Calculated properties

Co3 Ir1 (P6<sub>3</sub>/mmc), iridium-193 Mössbauer spectra | r2SCAN | electric quadrupole splitting at the iridium nucleus 0.04 mm/s | principal EFG component V<sub>zz</sub> at the Ir site 0.29 ×10²¹ V/m² | asymmetry parameter of the electric field gradient at Ir 0.00
PbSe (110) deposited on HfSiO<sub>4</sub> (100) | r²SCAN+rVV10 with HSE06 band edges (remark: this method missed its lab check) | conduction band offset ΔE<sub>c</sub> (positive if lower in HfSiO<sub>4</sub>) -3.24 eV
chalcopyrite CuBS<sub>2</sub>, B<sub>i</sub> defect | r²SCAN with HSE06 band edges (remark: further charges may be stable) | zero-phonon line energy E<sub>ZPL</sub> for capture of a hole by the defect with charge -1 1.48 eV | reorganization energy for hole capture by the q = -1 defect 0.10 eV | vertical emission energy for radiative hole capture by the -1 state 1.38 eV | full width at half maximum of the emission band at 300 K for hole capture at charge -1 0.17 eV
Li2 S4 Sc1 Ti1 (P2/m) | r2SCAN | partial DOS of Sc 3d states at E<sub>F</sub> per eV and Sc atom 0.084 | partial DOS of Ti 3d states at E<sub>F</sub> per eV and Ti atom 0.86 | partial DOS of S 3p states at E<sub>F</sub> per eV and S atom 0.044
Ag1 F6 Rh1 (P2<sub>1</sub>/c) | r2SCAN | distance to the convex hull 7 meV/atom
N3 Sc1 W1 (R3c), N<sub>i</sub> defect, in equilibrium with the host's decomposition products | r²SCAN with HSE06 band edges | formation energy for E<sub>F</sub> in the middle of the band gap 0.54 eV
Cl5 Cs2 Hg1 K1 (Cmc2<sub>1</sub>) | r²SCAN+rVV10 | principal EFG component V<sub>zz</sub> at the Hg site 6.87 ×10²¹ V/m² | asymmetry parameter of the electric field gradient at Hg 0.08
Ta2Co2Au (P4/mbm), 197Au Mössbauer spectrum | r2SCAN | electric quadrupole splitting at the gold nucleus 2.45 mm/s | principal EFG component V<sub>zz</sub> at the Au site 23.1 ×10²¹ V/m² | asymmetry parameter of the electric field gradient at Au 0.00
SrS<sub>2</sub> (112) deposited on Bi<sub>2</sub>O<sub>2</sub>Se (103) | r²SCAN+rVV10 with HSE06 band edges | conduction band offset ΔE<sub>c</sub> (positive if lower in Bi<sub>2</sub>O<sub>2</sub>Se) 2.21 eV
BaLa2PtO5 (P4/mbm), La on Ba's site, in the growth that favours it most | r²SCAN with HSE06 band edges | formation energy for E<sub>F</sub> in the middle of the band gap 1.87 eV
CsRb3Au2P2 (Pm) | r²SCAN+rVV10 | magnitude of the Au quadrupole coupling constant 788 MHz | frequency of the uppermost Au NQR line 394 MHz
Cr1 O3 (Ama2), Va<sub>O</sub> defect, 4b site (0.25, 0.28, 0.13), in equilibrium with the compound's decomposition products | r²SCAN+rVV10 with HSE06 band edges (remark: further charges may be stable) | formation energy for E<sub>F</sub> in the middle of the band gap 0.67 eV
ScPdAu (I4mm) | r2SCAN | principal EFG component V<sub>zz</sub> at the Au site -18.0 ×10²¹ V/m² | asymmetry parameter of the electric field gradient at Au 0.00 | magnitude of the Au quadrupole coupling constant 238 MHz | frequency of the uppermost Au NQR line 119 MHz
Rb2 S1 Se2 Tl2 (C2/m) | r²SCAN+rVV10 shifted to the HSE06 gap | refractive index n (λ = 589 nm) 1.97
Co1 Ir1 Li4 O6 (C2) | r²SCAN+U | principal EFG component V<sub>zz</sub> at the Ir site 26.0 ×10²¹ V/m² | asymmetry parameter of the electric field gradient at Ir 0.32
Au2 La5 Sb1 (I4/mcm) | r2SCAN | principal EFG component V<sub>zz</sub> at the Au site 7.38 ×10²¹ V/m² | asymmetry parameter of the electric field gradient at Au 0.56 | magnitude of the Au quadrupole coupling constant 97.6 MHz | frequency of the uppermost Au NQR line 51.3 MHz
Bi1 Cu1 Pt1 S3 (P2<sub>1</sub>2<sub>1</sub>2<sub>1</sub>) | GW (G0W0@r²SCAN) | calculated minimum direct energy gap 1.08 eV | calculated band gap with SOC 0.83 eV | calculated lowest direct bandgap including spin-orbit interaction 0.85 eV
NaCl-type NpN | r2SCAN | number of electrons in occupied 6d states per Np atom 1.7 | neptunium 6d band centre (filled states only, Fermi level at zero) -3.05 eV | number of electrons in occupied 5f states per Np atom 3.9 | neptunium 5f band centre (filled states only, Fermi level at zero) -0.90 eV | number of electrons in occupied 2p states per N atom 3.8 | nitrogen 2p band centre (filled states only, Fermi level at zero) -3.49 eV
HfAu4Zn3 (P4/mmm), 197Au Mössbauer spectrum | r2SCAN | electric quadrupole splitting at the gold nucleus -0.40 mm/s | principal EFG component V<sub>zz</sub> at the Au site -3.32 ×10²¹ V/m² | asymmetry parameter of the electric field gradient at Au 0.88
O4 Se1 Sr1 (Cmcm), 300 K | r2SCAN | phononic part of the thermal conductivity for heat flow along the crystallographic a axis 4.2 W/m·K | lattice contribution to the b-axis thermal conductivity 4.8 W/m·K | c-axis phonon thermal conductivity k<sub>ph</sub> 3.8 W/m·K
Mn1 Na2 O6 Os1 (I4/m) | r2SCAN | spin stiffness D 521 meV Å² | micromagnetic exchange constant 6.3 pJ/m
Fe1 Pt3 Ti1 (C2/c) | r²SCAN + SOC | m<sub>orb</sub>(Ti) for M ∥ [0.18 0 1] -0.019 μB | m<sub>orb</sub>(Fe) for M ∥ [0.18 0 1] 0.063 μB | m<sub>orb</sub>(Ti) for M ∥ b -0.009 μB | m<sub>orb</sub>(Fe) for M ∥ b 0.074 μB
Bi1 Ir1 O6 Y1 (P-31c) | r2SCAN | principal EFG component V<sub>zz</sub> at the Ir site 3.96 ×10²¹ V/m² | asymmetry parameter of the electric field gradient at Ir 0.00 | magnitude of the Ir quadrupole coupling constant 78.2 MHz | frequency of the uppermost Ir NQR line 39.1 MHz
Ir1 Mn1 Si1 (P-62m) | r2SCAN | asymmetry parameter of the electric field gradient at Mn 0.49 | principal EFG component V<sub>zz</sub> at the Ir site 9.21 ×10²¹ V/m² | asymmetry parameter of the electric field gradient at Ir 0.62
SrAu2GeSe4 (I222) | r²SCAN+rVV10 | principal EFG component V<sub>zz</sub> at the Au site -40.1 ×10²¹ V/m² | asymmetry parameter of the electric field gradient at Au 0.00
Cl4 Cs2 I2 Os1 (I4/mmm) | r²SCAN+rVV10 | asymmetry parameter of the electric field gradient at Cs 0.44 | frequency of the uppermost Cs NQR line 0.061 MHz | principal EFG component V<sub>zz</sub> at the Os site 33.7 ×10²¹ V/m² | asymmetry parameter of the electric field gradient at Os 0.17
Au1 Mn2 Pt1 Sb2 (R3m) | r²SCAN + SOC | orbital magnetic moment of gold with spins along c 0.023 μB | μ<sub>orb</sub> of Au (spins ∥ a) 0.023 μB
Co4 In1 Ti3 (R-3m) | r²SCAN + SOC | orbital magnetic moment of indium with spins along c 0.003 μB | μ<sub>orb</sub> of In (spins ∥ a) 0.002 μB
Ba<sub>2</sub>ZnBi<sub>2</sub> (010)/In<sub>2</sub>O<sub>3</sub> (100) stack | r²SCAN+rVV10 | work of separation (WoS) 1.30 J/m²
Au1 In3 Pt1 Sc3 (P-6) | r2SCAN | principal EFG component V<sub>zz</sub> at the Pt site 21.0 ×10²¹ V/m² | asymmetry parameter of the electric field gradient at Pt 0.00
UMn2Si2 (I4/mmm) | r2SCAN | real part of the dielectric function at 633 nm 1.3 | imaginary permittivity ε″ at 633 nm 20
Bi1 Br2 Cl1 (C2/m) | r²SCAN+rVV10 | isochoric molar heat capacity at 50 K 55.2 J/(mol K) | isochoric molar heat capacity at 100 K 80.8 J/(mol K) | isochoric molar heat capacity at 200 K 94.0 J/(mol K) | isochoric molar heat capacity at 298 K 97.2 J/(mol K) | isochoric molar heat capacity at 600 K 99.2 J/(mol K) | isochoric molar heat capacity at 1000 K 99.6 J/(mol K)